Simulation summary

At the r2SCAN molecular dynamics level, one impact of a neutral 25 eV Xe atom on Si0.5Ge0.5(100)-(2×1), with one Cl on each dimer atom (incident along the normal, aimed at a point 0.1 Å from the highest Si atom, on a line that passes 0.64 Å from Cl 1.9 Å above the top and 0.10 Å from Si at the top, slab at 0 K) (remark: one trajectory, not a mean) shows a largest recoil energy imparted to any one chlorine atom of the target of 11.88 eV.

According to rev-vdW-DF2, the reaction H2* + F* → HF* + H* on Ru(0001) precovered with 11.8 F per nm² (1.02 nm² cell) has a H···H distance in the TS, breaking bond of 0.99 Å, a TS H···F distance (bond formation) of 1.26 Å, an imaginary frequency of the transition state (magnitude, rigid slab) of 891 cm^-1, a total net Bader charge of the adsorbed species in the TS geometry of -0.36 e and a zero-point vibrational energy correction to the forward reaction barrier of 0.05 eV.

At the r2SCAN level, an O atom (bonded to 3 Ga; 2.94 Å from the defect) at interstitial H (charge -1; as a hydroxyl; nearest metals Ga at 2.4 Å, Ga at 2.5 Å, Ga at 2.6 Å, Ga at 3.1 Å and Ga at 3.2 Å) in amorphous GaZnO_x (Ga/Zn = 5/1) (remark: not checked against measurements; a learned potential made the glass; metals trap two of the electrons; includes a lasting rearrangement of the glass; without the cell's charged background, about 0.2 eV higher per unit of positive charge; with the core hole its sign may differ) shows an O 1s binding energy shift without final-state effects, relative to the O average in the defect-free film of 0.38 eV and an initial-state O 1s core-level binding energy shift relative to the same atom in the defect-free structure of 0.21 eV.

According to r2SCAN+rVV10 on rev-vdW-DF2 geometries, an ordered monolayer of the amine C12H27N (R-NH2 → RNH2*, R = dodecyl) on bare tetragonal W2N(001), of the β-Mo2N type (3.64 molecules per nm², 2 per cell) (remark: this kind of calculation missed its lab check; such changes were mostly too negative) has a work function change upon coating of -2.21 eV.

At the transition-state theory with Eckart tunneling on r2SCAN-D4//ωB97X-D3(BJ) level, the gas-phase abstraction Cu(dmap)2 + OH → Cu(CH3N(CH3)CH2C(CH3)O)(dmap) + H2O (dmap: 1-dimethylamino-2-propoxide) (remark: not checked against measurements; spin-contaminated; overstated, as the saddle lies below the reactants) shows a log10 of the bimolecular rate constant in cm³/(molecule·s) at 100 °C (high-pressure limit) of -9.3, a log10 of the bimolecular rate constant in cm³/(molecule·s) at 200 °C (high-pressure limit) of -9.2, a log10 of the bimolecular rate constant in cm³/(molecule·s) at 300 °C (high-pressure limit) of -9.2 and a log10 of the bimolecular rate constant in cm³/(molecule·s) at 400 °C (high-pressure limit) of -9.1.

At the r2SCAN level, an O atom (bonded to 2 Ga and 1 Zn; 3.12 Å from the defect) at an O vacancy (charge +2; the missing O was bonded to 2 Ga and 2 Zn; nearest metals Ga at 2.1 Å, Zn at 2.2 Å, Ga at 2.4 Å, Ga at 3.5 Å and Zn at 3.5 Å) in amorphous GaZnO_x (Ga/Zn = 2/1) (remark: such values missed their lab check; a learned potential made the glass; includes a lasting rearrangement of the glass) shows a ¹⁷O QCC (C_Q) of 5.35 MHz and an electric-field-gradient (EFG) asymmetry η of 0.56.

At the rev-vdW-DF2 level, BH3 adsorbed on bare cubic TaN(100), distorted (coverage 0.65 per nm², intact) (remark: the thin slab distorts; the surface is metastable, as it has a lower form) shows a shortest B(adsorbate)-N(surface) bond length of 1.51 Å.

According to ωB97X-D3(BJ), the transition state for the gas-phase ligand-exchange reaction GeH4 + TiCl4 → GeH3Cl + TiHCl3 (along the singlet reaction coordinate) has a breaking germanium–hydrogen bond distance of 1.79 Å, a MBO(Ge–H) for the breaking bond of 0.34, a breaking titanium–chlorine bond distance of 2.40 Å, a MBO(Ti–Cl) for the breaking bond of 0.71, a bond-forming Ge···Cl distance of 2.47 Å and a Mayer bond order (MBO) of the Ge–Cl bond being formed of 0.47.

At the TASK on r2SCAN geometries level, wurtzite CdSe (P63mc) with In on 2.78% of the Cd sites (4.9×10²⁰ cm⁻³) (periodic array of neutral dopants, at the undoped r2SCAN+rVV10 lattice, no spin-orbit coupling) (remark: not checked against measurements; the mass is rough, as the band is strongly mixed) shows a zone-folding-corrected Fermi velocity ratio vF(doped)/vF(undoped band) of 0.85.

According to LAK on r2SCAN geometries, a Ga atom (bonded to 4 O at 1.85 to 1.90 Å) (the higher in coupling of 2 such) in amorphous InGaO_x (In/Ga = 1/1) (melt-quench model no. 7, without defects) (remark: such values missed their lab check; a learned potential made the glass) has a ⁷¹Ga quadrupole coupling constant (C_Q) of 15.5 MHz.

According to LDA, polar orthorhombic (Pca21) ZrO2 with Sr on 3.12% of the cation sites and Nb on 6.25% of the cation sites (stress-free, one quasi-random Zr29Nb2SrO64 cell, single domain, axis 1 the long one and 3 along the polarization as counted from fluorite) (remark: not checked against measurements) has a C44 of 84 GPa, a C55 of 90 GPa and a C66 of 126 GPa.

At the ωB97M-V//r2SCAN+rVV10 level, the reaction O-GaEt2* + O3 → O-GaEt(CH2CH2-OOOH)* (oxidant's insertion; following O-H* + GaEt3 → O-GaEt2* + C2H6; the grafted Ga is bonded to one O and one OH of the surface) on hydroxyl-terminated β-Ga2O3(010), 5.8 terminal OH and 5.8 bridging OH per nm² (cell cross-section 1.37 nm² parallel to the surface) (remark: not checked against measurements; an electron probably moves on adsorption; the surface has already gained unpaired spins) shows an adsorption energy before reaction (negative if bound) of -1.25 eV.

At the optB88-vdW//rev-vdW-DF2 level, Mo((CH3)3CN)2(N(CH3)2)2 adsorbed on Mo(321) precovered with 16.2 B per nm² (1.67 nm² of surface per periodic cell) (remark: the same calculation in rev-vdW-DF2 missed its lab check on clean surfaces; an adsorbed state may be short-lived) shows a chemisorption or physisorption energy (negative if bound) of -4.22 eV.

At the LDA level, anatase TiO2 with 1 Ga for Ti and 1 Sb for Ti in 16 formula units (lowest arrangement found, stress-free, space group Pm, the ideal anatase cell's axes a ≤ b) (remark: not checked against measurements; includes local shifts around the defects) shows a mean polar displacement Δ_Ti along a of 0.000 Å, a mean polar displacement Δ_Ti along b of 0.005 Å, a mean Ti polar displacement along the c axis of 0.008 Å and an ionic polarisation using formal charges of 0.9 μC/cm2.

At the B3LYP-D4/C-PCM with no outer waters level, the aqueous [Hg(C3H4N2)2(H2O)2]²⁺ ion (distorted seesaw, singlet, ligand bound by 2 ring N, protonated at ring N ×2; ligand, in any protonation state: pyrazole) shows a distance from the Hg center to the ligand's coordinated ring nitrogen of 2.058 Å, a min. Hg–water bond length of 2.716 Å and a d_max(Hg–OH2) of 2.721 Å.

According to DD-r2SCAN, a Cu_Ti center in anatase (titanium dioxide) (net spin moment: 3 μB for charge 0, 2 μB for charge -1) (remark: the same atoms are lower as another defect; such values missed their lab check) has a vertical emission energy for radiative electron capture at charge state 0 of 1.83 eV.

At the binary-encounter-Bethe (BEB) theory on G0W0 levels//ωB97X-D3(BJ) level, gaseous OsH2 (name: osmium dihydride) (remark: not checked against measurements) shows a Maxwellian electron-impact ionization rate coefficient at Te = 2 eV of 7.5e-16 m³/s, a Maxwellian electron-impact ionization rate coefficient at Te = 3 eV of 4.4e-15 m³/s, a Maxwellian electron-impact ionization rate coefficient at Te = 5 eV of 2.1e-14 m³/s and a Maxwellian electron-impact ionization rate coefficient at Te = 10 eV of 8.3e-14 m³/s.

At the r2SCAN+rVV10 level, the etch step SF6(g) → F (on 1 W) + SF5 (on 1 O) (SF6 breaking its S-F bond) on bare monoclinic WO3(001) (1.08 nm² cell) shows a Bader charge of the reacting W atom at the transition state of 3.24 e, a Bader charge of the reacting O atom at the transition state of -0.91 e, a Bader charge of the reacting S atom at the transition state of 4.15 e and a Bader charge of the reacting F atom at the transition state of -0.72 e.

According to DD-r2SCAN, a Cd_In center in bixbyite indium oxide (space group No. 206) (6-fold O-coordinated In site, mean distance 2.19 Å, total magnetic moment 1 μB for q = 0 and 0 μB for q = -1) (remark: such values missed their lab check) has a vertical emission energy for radiative electron capture at charge state 0 of 1.59 eV and a vertical defect-to-conduction-band transition energy, initial charge -1 of 2.86 eV.

According to rev-vdW-DF2, an ordered monolayer of the thiol C12H10S (R-SH → RS* + ½ H2, R = biphenyl-4-yl) on bare Al(111) (remark: this kind of calculation missed its lab check) has an optimal packing density among 3.63, 4.15 and 4.84 (lowest energy per molecule) of 3.63 molecules/nm².

According to r2SCAN ΔSCF on r2SCAN+rVV10 geometries, a surface Al atom (bonded to 3 N, and to C of the adsorbate; 0.1 Å above the adsorbate-free surface's top heavy atom) beside reacted AlMe2(OiPr) (split into C4H10AlO (on Al and N) and CH3 (on Al)) on bare AlN(10-10) (coverage 0.59 per nm²) (remark: its lab check passed, but had no case like this; its calibration, in a metal, may not carry over; other products may be lower) has an Al 2p3/2 core-level binding energy (CLBE, from the surface's pre-adsorption vacuum level, aligned to one measured peak) of 77.47 eV.

At the optB88-vdW//rev-vdW-DF2 level, the reaction SiH4* → SiH3* + H* on Co/Si-terminated CoSi(100) precovered with 1.9 (Cp) per nm² (1.56 nm² cell) (remark: the same calculation in rev-vdW-DF2 missed its lab check on clean surfaces' barriers) shows an activation barrier relative to the adsorbed reactant of 0.16 eV, a reverse barrier height, Eb,rev, from products at infinite separation on the surface of 0.45 eV and an ETS relative to the gas-phase reactant of -0.93 eV.

According to rev-vdW-DF2, the elementary step Al(CH3)Cl2* + * → AlCl2* + CH3* on Al-terminated NiAl(100) (remark: this method puts whole depositions too far uphill) has a surface reaction energy ΔE, each adsorbate in its own cell of 0.14 eV.

At the r2SCAN+rVV10 level, a single Bi atom adsorbed at an A-type, square-microfaceted step of Re(0001) shows a step attachment energy at the ascending step edge, relative to the terrace (negative if bound to the step) of -1.102 eV.